Calculated properties

At the r2SCAN level, Ir on Mg's site in MgZn3Se4 in P-43m (an ordered alloy) shows a distance from the Ir atom to its nearest neighbour, Se (charge +3) of 2.38 Å, a displacement of the Ir atom from the lattice site (charge +3) of 0.03 Å, a distance from the Ir atom to its nearest neighbour, Se (charge +2) of 2.41 Å, a displacement of the Ir atom from the lattice site (charge +2) of 0.10 Å, a distance from the Ir atom to its nearest neighbour, Se (charge +1) of 2.44 Å and a displacement of the Ir atom from the lattice site (charge +1) of 0.01 Å.